Q: What does HISS give for an interstitial H2 molecule in amorphous In-Ga-Zn oxide (In:Ga:Zn = 3:2:1) (mean over sites beside voids) (remark: a learned potential made the glass; not checked against measurements)?
A: The lowest single-hop migration barrier of H2 in charge state 0 is 0.91 eV.

Task: estimate the HSE06 result for Cl on O's site in amorphous InGaZnO4 (cooled at 3 K/ps) (mean over sites) (remark: a learned potential made the glass; not checked against measurements; a lower hop is often missed; one hop doesn't show how mobile it is; the sites that gave a value needn't be typical).
Answer: lowest barrier to a single site-to-site hop of Cl, q = +1 2.18 eV

Task: estimate the HSE06 result for V_O in amorphous In-Sn-Zn-O (In:Sn:Zn = 1:1:1 at. ratio) (5-site average, 1 In + 2 Sn around O) (remark: a learned potential made the glass; not checked against measurements).
Answer: lowest single-hop vacancy migration barrier, charge +2 0.47 eV